First-principles data

Pt3Ga7 (Im-3m)
functional: SevenNet-0 (machine-learned potential)
volume: 17.7 A^3/atom

orthorhombic InAlAsP (Pmm2), -1% biaxial strain in the (001) plane
functional: DFT (PBEsol)
volume: 23.8 A^3/atom